Calculated properties

r²SCAN predicts that a nearest-neighbor Be_Al–Hᵢ pair in AlAs (charge 0, C3v symmetry, local vibrational mode: the 5th highest of 5, in a phonon gap) has a fraction of the mode's kinetic energy localized on the defect's Be atom of 0.77, a fraction of the mode's kinetic energy on one As atom 1.52 Å from the defect H atom of 0.03, a fraction of the mode's kinetic energy on a nearby Al atom of 0.03 and a vibration angle of the defect's Be atom from a ⟨111⟩ direction of 0 degrees.

r²SCAN predicts that B on Ga's site next to Mg on Ga's site in zinc-blende GaAs (F-43m) (charge -1, Cs symmetry, local vibrational mode: the 6th highest of 6) has a fraction of the mode's kinetic energy localized on the defect's Mg atom of 0.72, a kinetic energy distribution (KED) fraction for the more strongly contributing of 2 As atoms located 2.53 Å from the defect Mg of 0.08, a fraction of the mode's kinetic energy on an As atom 2.53 Å from the defect's Mg (smaller fraction of 2 such atoms) of 0.07, a fraction of the mode's kinetic energy on one As atom 2.14 Å from the defect B atom of 0.06, a fraction of the mode's kinetic energy on one As atom 2.55 Å from the defect Mg atom of 0.03 and a vibration angle of the defect's Mg atom from a ⟨100⟩ direction of 8 degrees.

r²SCAN gives a nearest-neighbor C_O–Y_Zr pair in HfZrO₄ (Pc) (polar orthorhombic phase, Hf and Zr in alternate (001) planes, charge +1, at a 3-fold site of O, C1 symmetry, local vibrational mode: the only one) a fraction of the mode's kinetic energy localized on the defect's C atom of 0.74, a fraction of the mode's kinetic energy on one O atom 1.49 Å from the defect C atom of 0.12 and a fraction of the mode's kinetic energy on one O atom 1.50 Å from the defect C atom of 0.11.

r²SCAN gives a nearest-neighbor N_Ge–Sn_Ge pair in Ge (at the measured lattice, charge 0, C3v symmetry, local vibrational mode: the highest of 2) a fraction of the mode's kinetic energy localized on the defect's N atom of 0.92 and a vibration angle of the defect's N atom from a ⟨111⟩ direction of 0 degrees.

r²SCAN predicts that a nearest-neighbor V_W–Hᵢ pair in 2H-WSe₂ (P6₃/mmc) (2H polytype, at the measured lattice, charge -2, Cs but nearly C2v symmetry, local vibrational mode: the highest of 3) has a fraction of the mode's kinetic energy localized on the defect's H atom of 0.99 and an angle between the c axis and the displacement of the defect H atom of 90 degrees.

r²SCAN predicts that a nearest-neighbor Al_Ga–Nᵢ pair in GaN (charge +2, C1 symmetry, local vibrational mode: the 7th highest of 8, in a phonon gap) has a fraction of the mode's kinetic energy localized on the defect's Al atom of 0.46, a fraction of the mode's kinetic energy on one N atom 1.84 Å from the defect Al atom of 0.11, a fraction of the mode's kinetic energy on a nearby Ga atom (larger contribution of 2 such atoms) of 0.06, a fractional contribution of a nearby gallium atom to the kinetic energy of the mode (lesser of 2 such contributions) of 0.06, a fraction of the mode's kinetic energy localized on the defect's N atom of 0.04 and a fraction of the mode's kinetic energy on one N atom 1.85 Å from the defect Al atom of 0.04.

r²SCAN predicts that a nearest-neighbor Nb_Mo–O_S pair in molybdenite (MoS₂) (P6₃/mmc) (2H polytype, at the measured lattice, charge -1, Cs symmetry, local vibrational mode: the 3rd highest of 4) (remark: may lie within the host's longitudinal optical band) has a fraction of the mode's kinetic energy localized on the defect's O atom of 0.87, a squared amplitude of the normalized mass-weighted eigenvector on a Nb atom 2.08 Å from the defect O of 0.04, a kinetic energy fraction of the mode localized on the larger contributor of the 2 Mo neighbors at 2.06 Å from the defect O of 0.03, a mode KE fraction on one Mo at 2.06 Å from defect O (lower of 2 values) of 0.03 and an angle between the c axis and the displacement of the defect O atom of 89 degrees.